r2SCAN ΔSCF on r2SCAN+rVV10 geometries run on pristine Mo(110), surface Mo atom (bonded to 10 Mo, and to S of the adsorbate; level with the adsorbate-free surface's top heavy atom; one of 2 alike) beside reacted MeSH (split into CH3S (on Mo) and H (on Mo)), adsorbate coverage of 0.89 per nm² (remark: its lab check passed, but had no case like this; other products may be lower) finished: core-level Mo 3d5/2 binding energy (from the Fermi level, calibrated to one measured line) = 227.72 eV, core-level Mo 3d5/2 binding-energy shift (relative to the substrate's own line) = -0.17 eV, initial-state part of the Mo 3d5/2 shift (relative to the substrate's own line) = -0.06 eV, final-state (screening) part of the Mo 3d5/2 shift (relative to the substrate's own line) = -0.11 eV